When a Pca2_1 Hf₀.₅Zr₀.₅O₂ (101) slab in vacuum (8 cation layers) (polar along c, Hf and Zr ordered in alternate layers, after adsorption of 1 NH₃ on each face of the 37 Å² cell) is calculated with r2SCAN+rVV10 (remark: not checked against measurements; it may have no barrier to the lower form; sensitive to the arrangement of H; only metastable; the k-mesh can miss a band edge), the electron affinity of the P+ face measured from the bulk EC is 1.04 eV and the electron affinity of the P− face measured from the bulk EC is 2.93 eV. When a Pca2_1 HfO₂ (001) slab in vacuum (6 cation layers) (polar axis c, 1×2 cell, with 2 × (OH⁻ added on the positive face and H⁺ added on the negative face), doped with 1 N for O and 1 F for O per 52 Å² cell, dopants in the outermost cation layer at the polarization's positive face) is calculated with one-shot HSE06 on r2SCAN+rVV10 orbitals and geometries (remark: not checked against measurements; includes a lasting rearrangement of the host; sensitive to the arrangement of H; the k-mesh can miss a band edge), the electron affinity E_vac − EC on the side with positive bound polarization charge is 1.83 eV.